Calculated properties

Si(111), with one H on each top Si atom, after replacing 7.8 H per nm² by Br, 1.15 nm² cell; rev-vdW-DF2//r2SCAN+rVV10 (remark: r2SCAN+rVV10 missed its lab check on level shifts); surface-modification-induced change in vacuum level relative to the electrostatic potential at the slab center 0.70 eV
initially bare AlN(10-10), after replacing 1.1 N per nm² by 3 F each, surface unit cell of 0.93 nm²; RPBE//r2SCAN+rVV10; surface-modification-induced change in vacuum level relative to the electrostatic potential at the slab center 1.19 eV